Calculated properties

HSE06 ΔSCF on r2SCAN geometries predicts that a Ga atom (neighbours O at 1.87, 1.87 and 1.91 Å; H at 1.62 Å; nearest metal Ga at 2.98 Å; 1.62 Å from the defect) at an O vacancy holding one H (charge -1; as H on metal; the missing O was bonded to 3 Ga; nearest metals Ga at 1.8 Å, Ga at 1.8 Å, Ga at 2.6 Å, Ga at 3.4 Å and Ga at 3.5 Å) in amorphous indium-gallium oxide (1:5 In:Ga) (remark: not checked against measurements; a learned potential made the glass; metals trap two of the electrons, and in HSE06 such forms are almost never as stable as charge +1; includes a lasting rearrangement of the glass; without the cell's charged background, about 0.2 eV higher per unit of positive charge) has a core-level Ga 2p binding-energy shift (relative to its element's mean in the defect-free film) of 0.56 eV.